First-principles data

HSE06 run on CaV2O6 (C2/m, no. 12) finished: calculated minimum vertical gap between the valence and conduction bands = 4.44 eV
HSE06 run on BaBiO2I (P4/nmm) finished: calculated minimum vertical gap between the valence and conduction bands = 2.10 eV
r2SCAN run on rock salt LiH finished: calculated minimum vertical gap between the valence and conduction bands = 3.63 eV
HSE06 run on Cs2Na3InO4 (Ibam, no. 72) finished: calculated minimum vertical gap between the valence and conduction bands = 3.54 eV
HSE06 run on RbCoO2 (R-3m, no. 166) finished: calculated minimum vertical gap between the valence and conduction bands = 4.12 eV
HSE06 run on TlCu3O2 (R-3m, no. 166) finished: calculated minimum vertical gap between the valence and conduction bands = 1.50 eV
HSE06 run on Be3ZnPo2Te2 (Pm, no. 6) finished: calculated minimum vertical gap between the valence and conduction bands = 2.50 eV
r2SCAN run on Na3VOS3 (R3m) finished: calculated minimum vertical gap between the valence and conduction bands = 1.35 eV
HSE06 run on Cs2LiSbCl6 (Fm-3m, no. 225) finished: calculated minimum vertical gap between the valence and conduction bands = 4.16 eV
r2SCAN run on ilmenite-type NaBiO3 finished: calculated minimum vertical gap between the valence and conduction bands = 1.86 eV
HSE06 run on CsRbNa4O3 (I4mm, no. 107) finished: calculated minimum vertical gap between the valence and conduction bands = 3.39 eV
HSE06 run on α-LiGaO2 finished: calculated minimum vertical gap between the valence and conduction bands = 6.08 eV; vs experimental value: LiGaO2 (orthorhombic, Pna21): band gap 5.6 eV